Calculated properties

With PBEsol ΔSCF on r²SCAN+rVV10 geometries, we obtain for a C atom (in C16H41HfN4; bonded to 2 H, N and C; C-N 1.49 Å, C-C 1.51 Å; one of 3 alike) of reacted Hf(NEt2)4 (turned into C16H41HfN4 (with H from the slab, on O)) on SiO2 (amorphous, 4.1 surface OH per nm²) (at a coverage of 0.34/nm²) (remark: not checked against measurements; one small patch, and a learned potential made the glass; the surface is metastable, as it has a lower form; other products may be lower) a core-level C 1s binding-energy shift (relative to C bonded to 2 H, N and C in gaseous Hf(NEt2)4, a mean over 8 such atoms) of 0.79 eV.

With rev-vdW-DF2, we obtain for Ni(CH3N(CH3)CH2C(CH3)O)(dmap) adsorbed on Al-terminated Ni2Al3(10-11) (dmap: 1-dimethylamino-2-propoxide) (remark: a bond is so stretched that an adsorbate may be little more than its pieces) a net charge of the adsorbed species by Bader analysis of -3.95 e, a work-function difference between the surface with and without the adsorbate, one adsorbate per 1.93 nm² of -0.95 eV and a wavenumber of the stiffest harmonic adsorbate mode of 3071 cm^-1.

Calculations on a Ga atom (bonded to 4 O; 2.33 Å from the defect) at interstitial H (charge -1; as a hydroxyl; nearest metals Ga at 2.3 Å, Ga at 2.4 Å, Ga at 2.6 Å, Ga at 3.0 Å and In at 3.3 Å) in amorphous ternary oxide containing indium and gallium in a mole ratio of 1 to 2 with DFT-r2SCAN (remark: such values missed their lab check; a learned potential made the glass; metals trap two of the electrons, and in HSE06 such forms are almost never as stable as charge +1) yield a quadrupole interaction constant C_Q of the ⁷¹Ga nucleus of -19.1 MHz and a η (EFG) of 0.72.

Calculations on substitutional Mn on the Ni sublattice at the Σ5 (310)/[001] STGB in fluorite NiSi2 (one impurity atom per 0.92 nm²) with RPBE (remark: not checked against measurements) yield a minimum segregation energy over all sites, relative to a substitutional site in bulk NiSi2 (negative if bound) of 0.35 eV.